DFT results

* Cd2MgO4Zn [Imma, no. 74]: r2SCAN meta-GGA mean atomic volume 11.3 Å3/atom